{"compound": "the reactant complex of the gas-phase abstraction WF6 + H → WF5 + HF", "system": "doublet", "method": "PW6B95-D3(BJ)//ωB97X-D3(BJ)", "remark": "not checked against measurements; strong spin-orbit coupling is left out", "H_rel (298 K, separated reactants as zero) [kJ/mol]": 0.0}
{"compound": "pseudomorphic Cu on Mo(100)", "method": "RPBE", "remark": "the same calculation in r2SCAN+rVV10 missed its lab check on wetting", "differential formation energy per atom of monolayer 1, unstrained bulk metal reference (wetting if negative) [eV]": -0.34, "layer-resolved formation energy per atom, ML 2, relative to unstrained bulk metal [eV]": -0.15, "layer-resolved formation energy per atom, ML 3, relative to unstrained bulk metal [eV]": 0.15, "areal energy cost of depositing the first monolayer from the bulk metal (negative if favorable) [J/m^2]": -0.55, "E_b per atom at 1 ML vs. free atoms (positive = bound) [eV]": 3.38, "energy cost per atom of placing the first monolayer in the second layer, with the substrate's top layer above it [eV]": 1.33}